Simulation summary

We ran vdW-DF-cx on In3B3N4P2 in P3m1 and found that its electronic density of states near the Fermi level (within about 0.4 eV) is 0.282 states/eV per atom.
When ZrHfS4 in P2_1/m is calculated with PET-OMat-S (machine-learned potential), the lowest optical-branch frequency at the BZ center (negative for an imaginary mode) is 57.01 cm^-1.
When HgZn2S3 in P3m1 is calculated with PBEsol, the CBM effective mass is 0.11 m_e.
We ran LDA on PdRuGe in P4/nmm and found that its electronic density of states near the Fermi level (within about 0.2 eV) is 1.220 states/eV per atom.
We ran GW (G0W0@PBE) on Al5InP6 in Cm and found that its calculated band gap is 2.6 eV.
When Ga3Au3Se5Te in Cm (lattice fixed to that of In3Ga3Se5Te) is calculated with PBE+D3(BJ), the electronic density of states near the Fermi level (within about 0.4 eV) is 0.309 states/eV per atom.
When GaCo2CuO4 in C2/m (+2.4% (100) biaxial strain) is calculated with LDA, the volume per atom is 10 A^3/atom.
We ran PBE on MgKP in P4/nmm (-4.5% (110) biaxial strain) and found that its volume per atom is 24 A^3/atom.
When FeCrCl4 in Cm (+1.2% (001) biaxial strain) is calculated with LDA, the volume per atom is 19 A^3/atom.
When GaCr2AuO4 in C2/m (-2% (001) biaxial strain) is calculated with PBEsol (remark: not the ground state), the longest O bond length in the first coordination shell is 2.080 angstrom and the strain along the (001) plane normal is 1.883 %.
We ran PBEsol on GeSi3C4 in P3m1 (-0.5% (0001) biaxial strain) and found that its volume per atom is 11 A^3/atom.
When Al2AsP in P-4m2 is calculated with LDA, the volume per atom is 21 A^3/atom.